First-principles data

BEEF-vdW run on Hf2InC MAX phase [P63/mmc] finished: formation energy per atom = -0.7 eV atom⁻¹
optB88-vdW run on LaIn3 [#221] finished: formation energy per atom = -0.5 eV atom⁻¹; vs measured: formation enthalpy = -209 kJ/mol (AuCu3 type, 298 K, calorimetry)
r2SCAN0 run on theta-CuAl2 [I4/mcm] finished: formation energy per atom = -0.2 eV atom⁻¹; vs measured: formation enthalpy = -40.2 kJ/mol (θ)
OFR2 run on CaMg2Bi2 [#164] finished: formation energy per atom = -0.6 eV atom⁻¹